First-principles data

Co1 Nb2 Si2 [Immm, No. 71] / HSE06 / bulk modulus B<sub>0</sub> 230 GPa
B2 La2 N2 Ni1 Rh1 [P-4m2, No. 115] / MACE-MPA-0 (machine-learned potential) / bulk modulus B<sub>0</sub> 124 GPa
Mg4Sc5Al [P4/mmm] / PBEsol / bulk modulus B<sub>0</sub> 56 GPa
Mg6 O1 Sn2 [P-3m1, No. 164] / r2SCAN / bulk modulus B<sub>0</sub> 60 GPa
Au1 Hf1 N1 Zr2 [P4/mmm, No. 123] / r2SCAN / bulk modulus B<sub>0</sub> 175 GPa
Al2 As5 B2 In1 [R3m, No. 160] / PBEsol / bulk modulus B<sub>0</sub> 79 GPa
C1 N2 Nb1 Zr2 [P-3m1, No. 164] / PBEsol / bulk modulus B<sub>0</sub> 278 GPa
Zr3RuZn2 [P4/mmm] / PET-OMAD-S (machine-learned potential) / bulk modulus B<sub>0</sub> 127 GPa
Hf5ZrAlAs2 [Amm2] / PBEsol / bulk modulus B<sub>0</sub> 135 GPa
Co2 Ga1 Ge1 [Fm-3m, No. 225] / SevenNet-0 (machine-learned potential) / bulk modulus B<sub>0</sub> 195 GPa
In1 Rh5 Sc4 [P4/mmm, No. 123] / PBEsol / bulk modulus B<sub>0</sub> 158 GPa
C2 Hf1 N3 Ti4 [I4mm, No. 107] / PBEsol / bulk modulus B<sub>0</sub> 275 GPa